{"compound": "tetragonal RhTaO4", "space_group": "No. 109", "system": "T/K = 300", "method": "DFT-r2SCAN", "intragranular κ_lat along the a axis (grain size 100 nm) [W/m-K]": 8.0, "intragranular κ_lat along the b axis (grain size 100 nm) [W/m-K]": 8.0, "c-axis κph within one 100 nm crystallite [W/m-K]": 8.6}
{"compound": "tetragonal SnGeMoO6", "space_group": "No. 102", "system": "T/K = 600", "method": "DFT-r2SCAN", "intragranular κ_lat along the a axis (grain size 100 nm) [W/m-K]": 4.4, "intragranular κ_lat along the b axis (grain size 100 nm) [W/m-K]": 4.4, "c-axis κph within one 100 nm crystallite [W/m-K]": 4.9}
{"compound": "Na3LiZnTeO6", "space_group": "C2", "system": "at 300 K", "method": "DFT-r2SCAN", "intragranular κ_lat along the a axis (grain size 100 nm) [W/m-K]": 2.9, "intragranular κ_lat along the b axis (grain size 100 nm) [W/m-K]": 2.7, "c-axis κph within one 100 nm crystallite [W/m-K]": 2.5}
{"compound": "InRuO4", "space_group": "P21/c", "system": "at 300 K", "method": "DFT-r2SCAN", "intragranular κ_lat along the a axis (grain size 100 nm) [W/m-K]": 6.8, "intragranular κ_lat along the b axis (grain size 100 nm) [W/m-K]": 6.5, "c-axis κph within one 100 nm crystallite [W/m-K]": 7.3}
{"compound": "hexagonal magnesia (MgO)", "space_group": "No. 194", "system": "T/K = 600", "method": "DFT-r2SCAN", "intragranular κ_lat along the a axis (grain size 100 nm) [W/m-K]": 11, "intragranular κ_lat along the b axis (grain size 100 nm) [W/m-K]": 11, "c-axis κph within one 100 nm crystallite [W/m-K]": 6.9}
{"compound": "Sc2Te3", "space_group": "R-3", "system": "at 300 K", "method": "r2SCAN+rVV10", "intragranular κ_lat along the a axis (grain size 100 nm) [W/m-K]": 2.4, "intragranular κ_lat along the b axis (grain size 100 nm) [W/m-K]": 2.4, "c-axis κph within one 100 nm crystallite [W/m-K]": 1.8}
{"compound": "triclinic CuNi9O10", "space_group": "No. 2", "system": "T/K = 300", "method": "r2SCAN+U", "intragranular κ_lat along the a axis (grain size 100 nm) [W/m-K]": 8.9, "intragranular κ_lat along the b axis (grain size 100 nm) [W/m-K]": 8.1, "c-axis κph within one 100 nm crystallite [W/m-K]": 7.8}
{"compound": "buckhornite (Pb2BiAuTe2S3)", "system": "T/K = 300", "method": "r2SCAN+rVV10", "remark": "metallic, and in good metals electrons carry most of the heat; the lattice part leaves out scattering by electrons, so may be too high", "intragranular κ_lat along the a axis (grain size 100 nm) [W/m-K]": 1.8, "intragranular κ_lat along the b axis (grain size 100 nm) [W/m-K]": 1.1, "c-axis κph within one 100 nm crystallite [W/m-K]": 0.32}